Computed values

According to r2SCAN+rVV10, gamma-glycine (C2H5O2N) has a splitting of the top two valence bands of 0.00 eV.